Computed values

r²SCAN gives Ni6S5 [Cmc2_1, No. 36] an E_f of -0.4 eV atom⁻¹. Experiment gives Ni6S5 (phase not stated) a formation enthalpy of -105.6 kcal/mol (298 K).
r2SCAN+rVV10 gives C16H16ClNO3S [P2_1, No. 4] a mh* along a of 6.0 m_e and an effective mass of holes along c* of 16 m_e.
r²SCAN gives NbPt8Ga2 [C2/m, No. 12] a real part of the dielectric function at 633 nm of 7.3 and an imaginary part of the relative permittivity at 633 nm of 34.
r²SCAN predicts that Pd2ZrAl [P6_3/mmc, No. 194] has a minimum palladium–aluminum bond distance d_min of 2.58 angstrom and a minimum palladium–zirconium bond distance d_min of 2.85 angstrom.
r2SCAN+rVV10 gives KLu5S8 [C2/m, No. 12] a conduction-band effective mass of 0.56 m_e.
r²SCAN predicts that Au4Zn3Ga [I4/mmm, No. 139] has an unscreened Drude plasma energy of 8.20 eV, a minimum unscreened plasma energy over polarizations of 7.30 eV, a lowest-energy plasmon of 11.63 eV, a negative of the ratio of the real to the imaginary part of the permittivity at 633 nm of 0.97, a solar absorptance αs (opaque) of 20 % and a VLT (10 nm film) of 21 %.
r2SCAN+rVV10 predicts that LuAg3Cl6 [R-3, No. 148] has a density-of-states mass of conduction electrons of 0.36 m_e, a Nc at 300 K of 5.4e+18 cm⁻³, an energy of the next conduction band above the lowest one of 1.52 eV, a valence-band hole effective mass of 2.7 m_e, a density-of-states mass md* for holes of 7.6 m_e and an effective density of states in the valence band at 300 K of 5.2e+20 cm⁻³.
r2SCAN+rVV10 gives C19H12BrN [P-1, No. 2] an avg. Bader vol. (C) of 10.4 Å³, an avg. Bader vol. (H) of 6.6 Å³, an avg. Bader vol. (N) of 15.1 Å³ and an avg. Bader vol. (Br) of 33.9 Å³.
r²SCAN gives NbNiRuPt [Pmmm, No. 47] a zz component of the Nb electric-field-gradient tensor in its principal axis system of 1.64 ×10²¹ V/m², an asymmetry parameter of the electric field gradient at Nb of 0.94, an absolute value of eQV_zz/h at the niobium nucleus of 12.7 MHz, a highest nuclear quadrupole resonance frequency of niobium of 1.95 MHz, a zz component of the Ni electric-field-gradient tensor in its principal axis system of 2.14 ×10²¹ V/m² and an asymmetry parameter of the electric field gradient at Ni of 0.87.
r²SCAN predicts that Ti2Ta4Nb5 [P-1, No. 2] has a Bader partial charge averaged over Ti sites of 0.95 e, a Bader partial charge averaged over Ta sites of -0.38 e and a Bader partial charge averaged over Nb sites of -0.08 e.
r²SCAN gives Ba2HfTcO6 [Fm-3m, No. 225] a density-of-states mass of conduction electrons of 1.7 m_e, a Nc at 300 K of 5.7e+19 cm⁻³, a CB1–CB2 separation within the CBM spin channel of 0.65 eV, a valence-band hole effective mass of 2.1 m_e, a density-of-states mass md* for holes of 3.4 m_e and an effective density of states in the valence band at 300 K of 1.6e+20 cm⁻³.
r²SCAN predicts that CsBa2Mn2H11 [I4/mmm, No. 139] has a reflectance (λ = 450 nm) of 9 %, a reflectance (λ = 550 nm) of 18 %, a reflectance (λ = 633 nm) of 14 % and a reflectance (λ = 650 nm) of 14 %.
r²SCAN gives MnHf4N5 [I4/m] a minimum hafnium–nitrogen bond distance d_min of 2.23 angstrom and a minimum manganese–nitrogen bond distance d_min of 2.25 angstrom.
r2SCAN+rVV10 predicts that HgSn2Bi2 [C2/m] (remark: metallic, and in good metals electrons carry most of the heat) has a Pugh's ratio B/G of 2.79, a longitudinal acoustic velocity of 2.69 km/s, a transverse sound velocity of 1.32 km/s, an average elastic wave velocity vm of 1.49 km/s, a TD of 145 K and a theoretical minimum κL of 0.32 W/mK.
r2SCAN+rVV10 gives Y2BiS [R-3m, No. 166] an ωp of 3.71 eV, a root mean square (RMS) electron velocity on the Fermi surface of 5.66 ×10⁵ m/s, an electrical resistivity times electron MFP of 20.8 ×10⁻¹⁶ Ω m², a ħω_p,min of 3.10 eV, an ωp,max of 3.97 eV and a figure of merit ρλ along the optimal transport axis of 18.3 ×10⁻¹⁶ Ω m².
r2SCAN+U gives NaCu4(AsO4)3 [C2/c, No. 15] an E_f of -1.3 eV atom⁻¹.